{"compound": "holmium cobalt germanide (HoCoGe)", "space_group": "Pnma", "method": "r2SCAN", "ω_max [cm⁻¹]": 225, "average phonon wavenumber [cm⁻¹]": 149, "ΘD from the first moment of the phonon DOS [K]": 285, "largest gap in the vibrational density of states (VDOS) [cm⁻¹]": 0, "zero-point energy [meV atom⁻¹]": 27.6, "cV(298 K) [kJ/(kg K)]": 0.241}
{"compound": "manganese aluminum telluride (MnAl2Te4)", "space_group": "I-4", "method": "r²SCAN+rVV10", "ω_max [cm⁻¹]": 340, "highest long-wavelength LO phonon frequency ωLO [cm⁻¹]": 334, "average phonon wavenumber [cm⁻¹]": 160, "ΘD from the first moment of the phonon DOS [K]": 307, "largest gap in the vibrational density of states (VDOS) [cm⁻¹]": 68, "zero-point energy [meV atom⁻¹]": 29.7}
{"compound": "NbAu2 intermetallic", "space_group": "P6/mmm", "method": "r2SCAN", "ω_max [cm⁻¹]": 189, "average phonon wavenumber [cm⁻¹]": 127, "ΘD from the first moment of the phonon DOS [K]": 244, "largest gap in the vibrational density of states (VDOS) [cm⁻¹]": 0, "zero-point energy [meV atom⁻¹]": 23.6, "cV(298 K) [kJ/(kg K)]": 0.148}
{"compound": "GeSb4S7", "space_group": "P2_1/m", "method": "r²SCAN+rVV10", "ω_max [cm⁻¹]": 350, "highest long-wavelength LO phonon frequency ωLO [cm⁻¹]": 350, "average phonon wavenumber [cm⁻¹]": 171, "ΘD from the first moment of the phonon DOS [K]": 328, "largest gap in the vibrational density of states (VDOS) [cm⁻¹]": 0, "zero-point energy [meV atom⁻¹]": 31.8}
{"compound": "barium zirconium fluoride (BaZr2F11)", "space_group": "Ibam", "method": "r2SCAN", "remark": "has imaginary modes; may be too low, without LO-TO splitting", "ω_max [cm⁻¹]": 590}
{"compound": "copper manganese chromium selenide (Cu2MnCr3Se8)", "space_group": "R-3m", "method": "r2SCAN", "ω_max [cm⁻¹]": 286, "average phonon wavenumber [cm⁻¹]": 171, "ΘD from the first moment of the phonon DOS [K]": 327, "largest gap in the vibrational density of states (VDOS) [cm⁻¹]": 0, "zero-point energy [meV atom⁻¹]": 31.7, "cV(298 K) [kJ/(kg K)]": 0.338}
{"compound": "Sr2NiSbO6", "space_group": "I4/m", "method": "r²SCAN+U", "remark": "may be too low, without LO-TO splitting", "ω_max [cm⁻¹]": 737}
{"compound": "magnesium tantalum molybdenum oxide (Mg2TaMoO6)", "space_group": "R3", "method": "r²SCAN+U", "ω_max [cm⁻¹]": 793, "highest long-wavelength LO phonon frequency ωLO [cm⁻¹]": 788, "average phonon wavenumber [cm⁻¹]": 376, "ΘD from the first moment of the phonon DOS [K]": 721, "largest gap in the vibrational density of states (VDOS) [cm⁻¹]": 98, "zero-point energy [meV atom⁻¹]": 69.9}
{"compound": "K2Hg3Ge2S8", "space_group": "C2", "method": "r²SCAN+rVV10", "ω_max [cm⁻¹]": 428, "highest long-wavelength LO phonon frequency ωLO [cm⁻¹]": 428, "average phonon wavenumber [cm⁻¹]": 182, "ΘD from the first moment of the phonon DOS [K]": 349, "largest gap in the vibrational density of states (VDOS) [cm⁻¹]": 48, "zero-point energy [meV atom⁻¹]": 33.8}
{"compound": "strontium chromium nitride (Sr5Cr2N6)", "space_group": "C2/c", "method": "r2SCAN", "remark": "may be too low, without LO-TO splitting", "ω_max [cm⁻¹]": 759}
{"compound": "Zn(N3)2", "space_group": "C2", "method": "r2SCAN", "ω_max [cm⁻¹]": 2291, "highest long-wavelength LO phonon frequency ωLO [cm⁻¹]": 2290, "average phonon wavenumber [cm⁻¹]": 582, "ΘD from the first moment of the phonon DOS [K]": 1116, "largest gap in the vibrational density of states (VDOS) [cm⁻¹]": 726, "zero-point energy [meV atom⁻¹]": 108.2}
{"compound": "yttrium vanadium oxide (Y6VO12)", "space_group": "R-3", "method": "r2SCAN", "remark": "has imaginary modes; may be too low, without LO-TO splitting", "ω_max [cm⁻¹]": 690}
{"compound": "silver magnesium aluminum telluride (AgMg2AlTe4)", "space_group": "I-42m", "method": "r²SCAN+rVV10", "ω_max [cm⁻¹]": 326, "highest long-wavelength LO phonon frequency ωLO [cm⁻¹]": 326, "average phonon wavenumber [cm⁻¹]": 153, "ΘD from the first moment of the phonon DOS [K]": 293, "largest gap in the vibrational density of states (VDOS) [cm⁻¹]": 97, "zero-point energy [meV atom⁻¹]": 28.4}
{"compound": "zircon-type ScVO4", "space_group": "I41/amd", "method": "r2SCAN", "ω_max [cm⁻¹]": 986, "highest long-wavelength LO phonon frequency ωLO [cm⁻¹]": 975, "average phonon wavenumber [cm⁻¹]": 400, "ΘD from the first moment of the phonon DOS [K]": 768, "largest gap in the vibrational density of states (VDOS) [cm⁻¹]": 264, "zero-point energy [meV atom⁻¹]": 74.4}
{"compound": "TeO2", "space_group": "P-1", "method": "r²SCAN+rVV10", "ω_max [cm⁻¹]": 757, "highest long-wavelength LO phonon frequency ωLO [cm⁻¹]": 755, "average phonon wavenumber [cm⁻¹]": 327, "ΘD from the first moment of the phonon DOS [K]": 627, "largest gap in the vibrational density of states (VDOS) [cm⁻¹]": 0, "zero-point energy [meV atom⁻¹]": 60.8, "measured": "TeO2 (tetragonal, P41212): Debye temperature 250.5 K (293 K, from elastic constants, Hill average of measured single-crystal constants)"}
{"compound": "Ca3Al3NbSi2O14", "space_group": "P321", "method": "r2SCAN", "ω_max [cm⁻¹]": 1053, "highest long-wavelength LO phonon frequency ωLO [cm⁻¹]": 1053, "average phonon wavenumber [cm⁻¹]": 443, "ΘD from the first moment of the phonon DOS [K]": 850, "largest gap in the vibrational density of states (VDOS) [cm⁻¹]": 23, "zero-point energy [meV atom⁻¹]": 82.4}
{"compound": "Ba4InNb3O12", "space_group": "Im-3m", "method": "r2SCAN", "remark": "has imaginary modes; may be too low, without LO-TO splitting", "ω_max [cm⁻¹]": 766}
{"compound": "Er2Mn2O7 pyrochlore", "method": "r²SCAN+U", "ω_max [cm⁻¹]": 749, "average phonon wavenumber [cm⁻¹]": 380, "ΘD from the first moment of the phonon DOS [K]": 728, "largest gap in the vibrational density of states (VDOS) [cm⁻¹]": 32, "zero-point energy [meV atom⁻¹]": 70.6, "cV(298 K) [kJ/(kg K)]": 0.366}
{"compound": "Ti4C3N", "space_group": "R-3m", "method": "r2SCAN", "ω_max [cm⁻¹]": 744, "average phonon wavenumber [cm⁻¹]": 438, "ΘD from the first moment of the phonon DOS [K]": 841, "largest gap in the vibrational density of states (VDOS) [cm⁻¹]": 0, "zero-point energy [meV atom⁻¹]": 81.5, "cV(298 K) [kJ/(kg K)]": 0.570}
{"compound": "Y2SiO5", "space_group": "Pnma", "method": "r2SCAN", "ω_max [cm⁻¹]": 1016, "highest long-wavelength LO phonon frequency ωLO [cm⁻¹]": 1016, "average phonon wavenumber [cm⁻¹]": 401, "ΘD from the first moment of the phonon DOS [K]": 770, "largest gap in the vibrational density of states (VDOS) [cm⁻¹]": 44, "zero-point energy [meV atom⁻¹]": 74.6}
{"compound": "Zr3ON", "space_group": "R-3", "method": "r2SCAN", "ω_max [cm⁻¹]": 523, "average phonon wavenumber [cm⁻¹]": 287, "ΘD from the first moment of the phonon DOS [K]": 550, "largest gap in the vibrational density of states (VDOS) [cm⁻¹]": 80, "zero-point energy [meV atom⁻¹]": 53.3, "cV(298 K) [kJ/(kg K)]": 0.344}
{"compound": "β-NaFeO2-type ZnGeN2", "method": "r2SCAN", "ω_max [cm⁻¹]": 822, "highest long-wavelength LO phonon frequency ωLO [cm⁻¹]": 822, "average phonon wavenumber [cm⁻¹]": 415, "ΘD from the first moment of the phonon DOS [K]": 797, "largest gap in the vibrational density of states (VDOS) [cm⁻¹]": 115, "zero-point energy [meV atom⁻¹]": 77.2}
{"compound": "SiB3", "space_group": "Imma", "method": "r2SCAN", "ω_max [cm⁻¹]": 1081, "average phonon wavenumber [cm⁻¹]": 612, "ΘD from the first moment of the phonon DOS [K]": 1175, "largest gap in the vibrational density of states (VDOS) [cm⁻¹]": 58, "zero-point energy [meV atom⁻¹]": 113.9, "cV(298 K) [kJ/(kg K)]": 0.866}
{"compound": "silver zinc indium sulfide (AgZn2InS4)", "space_group": "I-42m", "method": "r2SCAN", "ω_max [cm⁻¹]": 356, "highest long-wavelength LO phonon frequency ωLO [cm⁻¹]": 356, "average phonon wavenumber [cm⁻¹]": 192, "ΘD from the first moment of the phonon DOS [K]": 367, "largest gap in the vibrational density of states (VDOS) [cm⁻¹]": 67, "zero-point energy [meV atom⁻¹]": 35.6}